CdPb4S4Se [R3m], +2.25% strain applied along the [11-20] axis | r2SCAN meta-GGA | hole mass (harmonic mean over directions) 0.254 m_e | energy relative to the unstrained cell 2.160 meV/atom | uniaxial stress, positive in tension 1.217 GPa
BiCrBr6 [C2] | LAK | hole mass (harmonic mean over directions) 2.889 m_e | largest spin moment on one atom 3.008 μB
LiS [P63/mmc] | r2SCAN meta-GGA | hole mass (harmonic mean over directions) 0.922 m_e
SbPbF7 [P-1], at p = 1 GPa | r2SCAN+rVV10 | hole mass (harmonic mean over directions) 2.949 m_e
P3AsS6 [P21/m] | r2SCAN+D3(BJ) | hole mass (harmonic mean over directions) 0.470 m_e
As3Cl14Br [I4/m] | r2SCAN meta-GGA (remark: doubtful) | hole mass (harmonic mean over directions) 6.411 m_e
thortveitite-type magnesium diarsenate, +1% strain applied along the [010] axis | r2SCAN meta-GGA | hole mass (harmonic mean over directions) 1.411 m_e | median energy of the optical transitions 11.17 eV | energy relative to the unstrained cell 0.355 meV/atom | uniaxial stress, positive in tension 1.147 GPa
CdGeTeO6 [P312] | r2SCAN-L (remark: doubtful) | hole mass (harmonic mean over directions) 1.381 m_e
NaBrF2 [R-3m], at p = 15 GPa | GLLB-SC (remark: doubtful: the differences between the cells may be largely numerical noise or rounding) | hole mass (harmonic mean over directions) 0.902 m_e
barium hexafluoronickelate(IV) [R-3m], +3% biaxial strain parallel to (0001) | DFT (PBEsol) (remark: doubtful) | hole mass (harmonic mean over directions) 5.861 m_e
RbYbO2 [R-3m] | mBJ (remark: doubtful) | hole mass (harmonic mean over directions) 1.835 m_e
C2H4N2O2 [P21/c], at p = 1.5 GPa | r2SCAN+D3(BJ) (remark: doubtful) | hole mass (harmonic mean over directions) 2.510 m_e
C6H8N2O2 [P21/c], +2.4% biaxial strain parallel to (001) | r2SCAN+D4 | hole mass (harmonic mean over directions) 3.036 m_e
strontium aluminum niobate [P4/mmm] | mBJ | hole mass (harmonic mean over directions) 1.473 m_e
Ca5P8 [C2/m], +1% biaxial strain parallel to (001) | r2SCAN meta-GGA | hole mass (harmonic mean over directions) 0.694 m_e | energy relative to the unstrained cell 1.646 meV/atom | mean in-plane stress, positive in tension 1.221 GPa
BaGa2P2O7 [R32], in the BaGa2B2O7 lattice | N12 (remark: doubtful: a control may not isolate what it is meant to, or may not be quite as described) | hole mass (harmonic mean over directions) 1.955 m_e
Hg3HfSe2Br6 [P21/c], +3.38% shear strain between [100] and [010] | DFT (PBEsol) | hole mass (harmonic mean over directions) 1.206 m_e | energy relative to the unstrained cell 1.231 meV/atom | shear stress 0.417 GPa
NaLiGeTeO6 [R3], -2% biaxial strain in the (0001) plane | r2SCAN meta-GGA (remark: doubtful) | hole mass (harmonic mean over directions) 5.204 m_e
lead(II) zirconate [Amm2], shear strain of +1.5% between the [100] and [010] directions | EV93 | hole mass (harmonic mean over directions) 0.655 m_e
Mg2AgAlSe4 [I-42m] | DFT (PBEsol) (remark: doubtful) | hole mass (harmonic mean over directions) 0.542 m_e
Cd3MgS2Se2 [R-3m] | r2SCAN meta-GGA | hole mass (harmonic mean over directions) 0.556 m_e
Cu2ZnGa2S5 [Cm], -1.2% biaxial strain parallel to (010) | DFT (PBEsol) | hole mass (harmonic mean over directions) 0.641 m_e | energy relative to the unstrained cell 2.752 meV/atom | mean in-plane stress, positive in tension -1.891 GPa
ZrPtS3Se [Cm] | rev-vdW-DF2 | hole mass (harmonic mean over directions) 0.685 m_e
C6H4ClN3 [P-1] | PBEsol+D3(BJ) (remark: doubtful) | hole mass (harmonic mean over directions) 4.292 m_e